DFT results

a mean-field microkinetic model on optB88-vdW//rev-vdW-DF2 (worse than guessing on published processes) predicts that thermal atomic layer deposition of Rh on Rh(111) using Rh(CH2CHCH2)(CO)2, O3 and H2, pulsed in that order (doses: 10 Pa for 2 s then 100 Pa for 10 s then 100 Pa for 10 s, with 5 s purges) (remark: this model missed its lab check; the model has no sink for the precursor's carbon, so any that stays limits growth; unlimited, CVD-like growth from an endless supply of gas, with solid C favoured) has a net areal density of Rh atoms added per cycle at 300 °C of 73 atoms/nm² and a net areal density of Rh atoms added per cycle at 400 °C of 3100 atoms/nm².